First-principles data

Formula	Space group	System	Method	Remark	Result
BeHg₂Zn₂Se₅	I-4m2	under uniaxial strain of -1.2% in the [100] direction	DFT-PBEsol	-	ΔE vs. the undeformed cell 0.699 meV/atom; uniaxial tensile stress (negative in compression) -0.797 GPa
PrNiB₂	Amm2	-	MACE-MPA-0 (machine-learned potential)	not the ground state; doubtful: it relaxed to a cell whose proportions differ from the given one's by over 8%; without LO-TO splitting	maximum zone-center phonon frequency (no LO-TO splitting) 903 1/cm
AlGaSe₅	I-4	at p = 0.5 GPa	hybrid DFT (HSE06)	-	calculated band gap 2.4 eV
GaAl3PAs3	Amm2	-1.5% biaxial strain in the (001) plane	HLE17	-	calculated smallest direct gap 1.751 eV
Ru₂Pt	P-62m	-	HISS	-	calculated band gap 0.0 eV
Sr₃Hf₂TiPt₆	Cmmm	-	r2SCAN+rVV10	doubtful: it includes the strain energy of another functional's geometry	heat of formation -1.0 eV atom⁻¹
BaPtSeO₆	P312	-	DFT (r2SCAN)	-	volume 14 Å3/atom
Ga₅PBi₃Sb	R3m	-	DFT (r2SCAN)	-	density 6.483 g cm⁻³; average distance from each atom to its closest neighbor 2.605 Å; a 4.338 Å; unit cell dimension c 53.19 Å; mean distance d_avg of the 4 nearest atoms from the Bi site 2.705 Å